| compound | space group | case | theory | remark | result |
|---|---|---|---|---|---|
| Ti$_3$V$_2$C$_5$ | - | (010)-oriented slab, approximately 8 Å thick, with Zr on the outermost Ti sites | BLYP | - | vacuum work function 2.95 eV |
| hexagonal Sc$_6$PtSe$_2$ | P$\bar{6}$2m | (10$\bar{1}$0) slab, film 12.9 angstroms in thickness | HSE06 | - | theoretical E$_{gap}$ 0.00 eV |
| monoclinic Ni$_5$Cu$_7$ | C2/m | silver substituting for nickel (next to 10 Cu and 2 Ni), on 1 of 15 sublattice sites | r2SCAN+rVV10 | doubtful: it includes the strain energy of another functional's geometry | ΔE$_{sub}$ 0.47 eV |
| hexagonal UFeGa | P$\bar{6}$2m | - | r2SCAN | doubtful | theoretical E$_{gap}$ 0.00 eV |
| Cs3RbBr4 | I4/mmm | Ba substituting for Rb, 1 in 5 | LDA | doubtful: it includes the strain energy of another functional's geometry | ΔE$_{sub}$ 0.58 eV |
| tetragonal Ag$_3$BiSe$_4$ | I$\bar{4}$2m | magnesium substituting for silver (site 1 of 2), on 1 of 12 sublattice sites | r2SCAN+SOC | - | mean density of states in a window of roughly ±0.4 eV centred on E$_F$ 0.512 states/eV per atom |
| triclinic GaAl$_5$N$_3$As$_3$ | P1 | - | r2SCAN | - | lattice parameter a 3.343 angstrom; b 5.189 angstrom; lattice constant c 10.91 angstrom |
| LuScS$_2$Br$_2$ | - | neutral lutetium vacancy in a sheet, 36-atom supercell | HISS | doubtful | total spin magnetic moment of the cell 3 Bohr magnetons |
| triclinic SrCa$_2$CuF$_8$ | P$\bar{1}$ | neutral hydrogen in an interstitial position, 36-atom supercell, referenced to the pure elements | r2SCAN | - | formation energy 0.17 eV |
| MgCu3O4 | Cmmm | - | PBEsol | - | mean density of states in a window of roughly ±0.4 eV centred on E$_F$ 0.475 states/eV per atom; spin polarization near the Fermi level -4.19 %; maximum spin magnetic moment on a single atom 0.611 Bohr magnetons |
| tetragonal KNaLaNbO$_5$ | P4/nmm | ruthenium substituting for niobium, on 1 of 4 sublattice sites | HSE12s | doubtful: differences from other cells or methods may come from unequal k-meshes, smearings or other settings | maximum spin magnetic moment on a single atom 1.696 Bohr magnetons |
| monoclinic In$_2$Ti$_2$O$_7$ | C2/m | - | WC | - | electron band mass 0.81 mₑ |
| tetragonal Ir$_3$Si | I4/mcm | ruthenium substituting for silicon, on 1 of 8 sublattice sites | r2SCAN | - | lattice parameter a 5.261 angstrom; lattice constant c 7.993 angstrom; mean dopant-site bond length (CN = 8) 2.561 angstrom; relative change in volume per atom 0.811 % |
| triclinic NiV$_2$F$_{12}$ | P$\bar{1}$ | two-dimensional crystal, 2 layers thick | HISS | - | IP 10.82 eV |
| tetragonal Co$_5$Pt$_4$ | I4/mmm | (110) slab, film 11.1 angstroms in thickness | r2SCAN | - | E$_{surf}$ 1.86 J/m2 |
| hexagonal Zr$_4$ZnGaC$_2$ | P$\bar{6}$m2 | (11$\bar{2}$0) slab, film 4.9 angstroms in thickness | HSE06 | - | vacuum work function 3.17 eV |
| Ba2ZnO2Cl2 | C2/m | neutral Zn vacancy, 28-atom cell | EV93 | - | total spin magnetic moment of the cell 1.982 Bohr magnetons; maximum spin magnetic moment on a single atom 0.697 Bohr magnetons |
| tetragonal Cd$_2$HgZnSe$_4$ | P$\bar{4}$m2 | neutral cadmium vacancy, 32-atom supercell | HSE06 | - | theoretical gap between the highest occupied and lowest unoccupied levels 0.000 eV |
| Sn4Ge4S3Se5 | Pm | P substituting for S (site 2 of 3), 1 in 6 | rVV10 | - | ΔE$_{sub}$ 1.71 eV |
| IrNiGe2 | Pmc21 | (110) surface, 9.1 Å film | HSE06 | - | vacuum work function 4.54 eV |
| trigonal ordered Si$_{0.5}$Ge$_{0.125}$Sn$_{0.375}$ | P3m1 | neutral germanium-on-silicon antisite (site 3 of 4), 32-atom supercell | r2SCAN | - | mean density of states in a window of roughly ±0.4 eV centred on E$_F$ 0.036 states/eV per atom |
| epsilon-Cu$_3$Sn | Pmmn | - | r2SCAN+SOC | - | mean density of states in a window of roughly ±0.2 eV centred on E$_F$ 0.259 states/eV per atom |
| orthorhombic Nb$_6$WMo$_5$ | Immm | (001) slab, film 6.8 angstroms in thickness | PET-MAD-S 1.6 (machine-learned potential) | - | E$_{surf}$ 2.63 J/m2 |
| TiMo3Te8 | Pmm2 | I substituting for Te (site 3 of 4), 1 in 16 | r2SCAN+rVV10 | - | lattice parameter a 3.575 angstrom; b 14.07 angstrom; lattice constant c 6.247 angstrom; mean dopant-site bond length (CN = 3) 2.790 angstrom; relative change in volume per atom 0.683 % |